{"compound": "ordered Cd₀.₂₅Mg₀.₇₅Te", "space_group": "#25", "method": "DFT-PBEsol", "volume [Å³ per atom]": 33.6}
{"compound": "MgCsSb", "space_group": "#129", "method": "mBEEF", "volume [Å³ per atom]": 37.4}
{"compound": "Al₃InSb₂As₂", "space_group": "#160", "method": "WC", "volume [Å³ per atom]": 27.8}
{"compound": "Al₃Pt₂Y", "space_group": "#191", "method": "TPSS", "volume [Å³ per atom]": 17.5}